We ran DFT-r2SCAN on Ba2Sc5In3O2 (barium scandium indium oxide) (I4/mmm) and found that its ΔH_f is -1.4 eV per atom.
When the (001) surface of CoPd (P4/nmm) is calculated with DFT-r2SCAN, the WF is 4.9 eV.
We ran DFT-r2SCAN on the (0001) surface of ZnMoN2 (P63mc) (remark: may be polar) and found that its surface energy per unit area is 1.8 J m-2.
We ran DFT-r2SCAN on a neutral vacancy on the O sublattice in AsO5Ta (C2) and found that its ΔM_tot per vacancy is 0.00 μB.
When HgOS (P21) is calculated with G0W0 from r2SCAN, the bandgap calculated with G0W0 is 2.19 eV.
We ran DFT-r2SCAN on intermetallic Ti17TaIr18 (P4/mmm) and found that its density is 13.79 g/cm^3, its decomposition energy ΔE_d (compound minus competing phases) is 13 meV per atom, its cohesive energy (E_coh) is 6.93 eV per atom and its D(E_F) is 0.70 per eV per atom.
We ran r2SCAN+rVV10 on HgTe (mercury telluride) (P3221) and found that its K_0 is 27 GPa. Measurements on HgTe (zincblende, F-43m) find a bulk modulus of 44 GPa.
We ran r2SCAN+rVV10 on Ag2MgGeTe4 (I-42m) and found that its K_0 is 45 GPa.
We ran DFT-HSE06 on Ca2Be3SnAs4 (calcium beryllium tin arsenide) (R-3m) and found that its theoretical E_g is 0.2 eV.
When RbWO3 (rubidium tungsten oxide) (Pm-3m) is calculated with DFT-r2SCAN, the weighted surface energy of the Wulff shape is 0.85 J m-2, the Wulff shape flatness is 1, the elongation ratio of the Wulff shape is 1, the equilibrium morphology sphericity is 0.97 and the formation energy of a 5-nanometer particle is -2.138 eV per atom.
When La3AlSb5 (lanthanum aluminum antimonide) (P63/mcm) is calculated with r2SCAN+rVV10, the density is 6.93 g/cm^3, the decomposition energy ΔE_d (compound minus competing phases) is 111 meV per atom, the cohesive energy (E_coh) is 4.33 eV per atom and the D(E_F) is 0.36 per eV per atom.
We ran DFT-r2SCAN on the BrHoO4W(1-10) surface (P-1) and found that its surface energy per unit area is 0.5 J m-2.
When CsS5Se4 (P-1) is calculated with r2SCAN+rVV10, the weighted surface energy of the Wulff shape is 0.21 J m-2, the Wulff area ratio A_{hkl}/A_total for the dominant form is 27 %, the Wulff shape flatness is 1.07, the elongation ratio of the Wulff shape is 1.53, the equilibrium morphology sphericity is 0.86 and the formation energy of a 5-nanometer particle is -0.155 eV per atom.
When HgAl2O4 (mercury aluminum oxide) (Fd-3m) is calculated with DFT-r2SCAN, the atomic volume is 11 Å3/atom.
We ran DFT-r2SCAN on the (0001) surface of Al3TaW3N8 (aluminum tantalum tungsten nitride) (P63/mmc) and found that its WF is 4.2 eV.
When the A15 GeNb3(111) surface (Pm-3n) is calculated with DFT-r2SCAN, the surface energy per unit area is 2.0 J m-2.
We ran DFT-r2SCAN on CsPd2Cu4P2 (cesium palladium copper phosphide) (P4/mmm) and found that its ΔH_f is -0.3 eV per atom.
We ran DFT-r2SCAN on BaCs2O8Rb2SrTh2 (P2) and found that its ΔH_f is -2.8 eV per atom.
We ran DFT-HSE06 on IrO3Sb (R-3) and found that its theoretical E_g is 2.0 eV.
When Tl2RuO6 (thallium ruthenium oxide) (P42/mnm) is calculated with DFT-r2SCAN, the ΔH_f is -0.7 eV per atom.
When Ca15Zn4BeO20 (calcium zinc beryllium oxide) (P1) is calculated with r2SCANh, the atomic volume is 13 Å3/atom.
When Ca6AlSi2 (calcium aluminum silicide) (Pnma) is calculated with DFT-r2SCAN, the G is 20 GPa and the Young's modulus (Y) is 50 GPa.
When La2CuScO6 (lanthanum copper scandium oxide) (P21/c) is calculated with DFT-r2SCAN, the site magnetic moment (max.) is 1.03 μB, the magnetization is 0.00 T and the energy of the lowest non-ferromagnetic order relative to the ferromagnetic state is -18 meV per magnetic atom.
We ran DFT-r2SCAN on LiMg2Hf2TaN6 (Fddd) and found that its atomic volume is 11 Å3/atom.